First-principles data

Hg4Mg2Se5S (Cm, No. 8), +1.5% biaxial (100) strain at constant perpendicular cell length | PBEsol | frequency of the lowest Γ-point optical mode (negative values denote imaginary frequencies): 25.18 cm-1
La2S2Te (P-3m1, No. 164) | r2SCAN | frequency of the lowest Γ-point optical mode (negative values denote imaginary frequencies): 76.54 cm-1 | directionally averaged lattice thermal conductivity κ_L at 300 K: 4.292 W m⁻¹ K⁻¹ | phonon thermal conductivity κ_ph in the plane normal to c at 300 K: 4.161 W m⁻¹ K⁻¹ | c-axis lattice thermal conductivity at 300 K: 4.554 W m⁻¹ K⁻¹ | average lattice thermal conductivity of the isotopically pure crystal at 300 K: 4.349 W m⁻¹ K⁻¹
InAg2 (Cmcm, No. 63), (001) biaxial strain, ε = +1.5% | SevenNet-0 (machine-learned potential) | frequency of the lowest Γ-point optical mode (negative values denote imaginary frequencies): 47.95 cm-1
HgAgNaGeSSe3 (P1, No. 1), (010) biaxial strain, ε = -1% | r2SCAN | frequency of the lowest Γ-point optical mode (negative values denote imaginary frequencies): 24.67 cm-1
beta-tungsten | r2SCAN | frequency of the lowest Γ-point optical mode (negative values denote imaginary frequencies): 100.5 cm-1
LaLu2Cu (P4mm) | LDA | frequency of the lowest Γ-point optical mode (negative values denote imaginary frequencies): 65.39 cm-1
Ga2Cu2ScY (P-3m1, No. 164) | r2SCAN | frequency of the lowest Γ-point optical mode (negative values denote imaginary frequencies): 85.71 cm-1
Te4As3PI4 (P3m1, No. 156), +2.4% [1-100] uniaxial strain | rVV10 | frequency of the lowest Γ-point optical mode (negative values denote imaginary frequencies): 56.23 cm-1
AlInTe2 (I4/mcm, No. 140) | PET-OMat-S (machine-learned potential) | frequency of the lowest Γ-point optical mode (negative values denote imaginary frequencies): -25.82 cm-1
Sn3Si11 (R3m, No. 160) | PET-OMAD-S (machine-learned potential) | frequency of the lowest Γ-point optical mode (negative values denote imaginary frequencies): 35.28 cm-1 | directionally averaged lattice thermal conductivity κ_L at 300 K: 25.62 W m⁻¹ K⁻¹ | phonon thermal conductivity κ_ph in the plane normal to c at 300 K: 30.77 W m⁻¹ K⁻¹ | c-axis lattice thermal conductivity at 300 K: 15.33 W m⁻¹ K⁻¹ | average lattice thermal conductivity of the isotopically pure crystal at 300 K: 27.72 W m⁻¹ K⁻¹
Hg4S2SeTe (Cm) | r2SCAN | frequency of the lowest Γ-point optical mode (negative values denote imaginary frequencies): -70.76 cm-1
K2CdSnS3Se (Cm) | PET-MAD-S 1.6 (machine-learned potential) | frequency of the lowest Γ-point optical mode (negative values denote imaginary frequencies): 55.07 cm-1